First-principles data

Within r²SCAN, In2TeO6 [P4_2/mnm, tetragonal] (partner: Ag(001)) is found to have a r²SCAN adhesion energy per unit area on silver (001) of 0.90 J m-2, an adhesion-to-cohesion ratio for contact with silver (001) at the r²SCAN level of 0.45 and an interfacial energy with Ag(001) (r2SCAN) of 1.36 J m-2.
Within r²SCAN, the barium titanium oxide Ba3TiO5 [I4/mcm, tetragonal] (partner: Ag(001)) is found to have a r²SCAN adhesion energy per unit area on silver (001) of 0.23 J m-2, an adhesion-to-cohesion ratio for contact with silver (001) at the r²SCAN level of 0.11 and an interfacial energy with Ag(001) (r2SCAN) of 1.52 J m-2.